First-principles data

## CaMgHg2 [Fm-3m]
GGA-PBEsol results
electrical resistivity due to phonon scattering at 300 K along the least resistive direction: 11.21 μΩ-cm
electrical resistivity anisotropy ratio (max/min): 1.00
resistivity of a square wire of width 8 nm at 300 K: 19.7 μΩ-cm

## NiAuSn2 [P63/mmc]
r²SCAN results
electrical resistivity due to phonon scattering at 300 K along the least resistive direction: 11.40 μΩ-cm
electrical resistivity anisotropy ratio (max/min): 2.78
phonon-limited resistivity at 77 K from the Ziman formula (r2SCAN): 2.86 μΩ-cm
temperature coefficient of the phonon-limited resistivity at 300 K in r2SCAN: 0.35 % per K
r2SCAN Drude scattering time τ at 300 K: 12.7 fs
unscreened plasma frequency ω_p from the r²SCAN functional: 5.16 eV

## ThRu2Ge2 [I4/mmm]
r²SCAN results
electrical resistivity due to phonon scattering at 300 K along the least resistive direction: 12.44 μΩ-cm
electrical resistivity anisotropy ratio (max/min): 3.06
phonon-limited resistivity at 77 K from the Ziman formula (r2SCAN): 4.23 μΩ-cm
temperature coefficient of the phonon-limited resistivity at 300 K in r2SCAN: 0.353 % per K
r2SCAN Drude scattering time τ at 300 K: 11.6 fs
unscreened plasma frequency ω_p from the r²SCAN functional: 4.33 eV

## ThSbTe [I4/mmm]
r²SCAN results
electrical resistivity due to phonon scattering at 300 K along the least resistive direction: 30.00 μΩ-cm
electrical resistivity anisotropy ratio (max/min): 6.36
phonon-limited resistivity at 77 K from the Ziman formula (r2SCAN): 8.61 μΩ-cm
temperature coefficient of the phonon-limited resistivity at 300 K in r2SCAN: 0.34 % per K
r2SCAN Drude scattering time τ at 300 K: 10.0 fs
unscreened plasma frequency ω_p from the r²SCAN functional: 3.43 eV